When gaseous BH(NMe2) (name: (dimethylamido)hydridoboron) is calculated with binary-encounter-Bethe (BEB) theory on G0W0 levels//ωB97X-D3(BJ) (remark: not checked against measurements), the electron-impact ionization rate coefficient (Maxwellian electrons, kT = 2 eV) is 4.4e-16 m³/s, the electron-impact ionization rate coefficient (Maxwellian electrons, kT = 3 eV) is 2.7e-15 m³/s, the electron-impact ionization rate coefficient (Maxwellian electrons, kT = 5 eV) is 1.5e-14 m³/s and the electron-impact ionization rate coefficient (Maxwellian electrons, kT = 10 eV) is 7.6e-14 m³/s.

We ran ωB97M-V//r2SCAN+rVV10 on the ligand transfer F* + Zn(CH3)2 → CH3* + ZnF(CH3), which hands CH3 to a top Al atom (originally bonded to 2 O and 2 F) on a-Al2O3 with an areal fluorine density of 7.2×10¹⁴ cm⁻² (surface area of 1.11 nm² per cell) (remark: not checked against measurements; one patch of a glass that a learned potential made; the surface is metastable, as it has a lower form) and found that its adsorption energy before reaction (negative if bound) is -0.63 eV, its reaction energy (from the separated reactants to the separated products) is 0.70 eV, its reaction energy (from the separated reactants to the adsorbed products, before desorption) is -1.02 eV and its desorption energy of the gaseous product is 1.72 eV.

When an MFM capacitor of tetragonal (P4mm) PbZr0.5Ti0.5O3 (001) with its Rh-terminated RhAl(001) top and bottom electrodes shorted (16 cation planes thick, ending in (Zr,Ti)O2 below and PbO above, ordered alloy, CsCl-type RhAl strained to fit the film, abrupt single-domain model) is calculated with r2SCAN+rVV10 (remark: not checked against measurements; the electrode is strained by up to 5.2%; a band edge is near the Fermi level in r2SCAN+rVV10, so carriers may spill into the film), the difference between the polarities in the two interfaces' mean electron barrier (polarized up minus down) is 0.51 eV.

We ran r2SCAN+rVV10//rev-vdW-DF2 on the decomposition of SiH3Cl* into SiH2Cl* and H* over Si-terminated C54 TiSi2(111) with CH3CH(CH3)O preadsorbed at 4.4 × 10¹⁴ cm⁻² (in-plane cell area 1.36 nm²) (remark: the same calculation in rev-vdW-DF2 missed its lab check on clean surfaces' barriers; the surface itself rearranges; the layer rearranges into a lower form than its reference; an adsorbed state may be short-lived; the layer has a lower arrangement that the search missed; counts from the reactant's rearranged layer; the top may be too high, as its layer is in a higher form than the reactant's; the search may have missed a lower arrangement of the layer) and found that its activation barrier from the adsorbed reactant is 0.43 eV.

When Pd atom adsorbed on the surface of a freestanding 1T-ZrS2 monolayer is calculated with dielectric-dependent range-separated hybrid r2SCAN (remark: such values missed their lab check), the transition level above valence band (+1/0) is 0.63 eV, the transition level below conduction band (+1/0) is 2.23 eV and the transition level relative to the vacuum level (+1/0) is -6.88 eV.

When a Ga atom (bonded to 4 O at 1.80 to 1.89 Å) in amorphous gallium zinc oxide with an atomic Ga:Zn ratio of 5:1 (quenched sample no. 6, free of defects) is calculated with r2SCAN with semicore states (remark: such values missed their lab check; a learned potential made the glass; the sign means little, as η is near 1), the quadrupole coupling C_Q of ⁷¹Ga is -16.7 MHz.

When the reaction Zn-O + CH3OH → Zn-OCH3 + H-O of one molecule with one Zn-O bond in amorphous InGaZnO4 (at one 2.05 Å bond picked for a low transition state, with the attacked Zn bonded to 4 O, and the leaving O to 2 Ga and 2 Zn at angles of 99°, 113° and 126° to the bond) is calculated with PBE0-D3(BJ) on r2SCAN+rVV10 geometries (remark: a learned potential made the glass), the theoretical gap of the cell at Γ (before the molecule comes) is 3.34 eV.

When H elimination from cyclo[CH2CH2CHCHCH]* to give CpH* and H* over Si-terminated Mo5Si3(110) is calculated with RPBE//rev-vdW-DF2 (remark: not checked against measurements), the reaction energy (each species adsorbed separately) is -0.17 eV.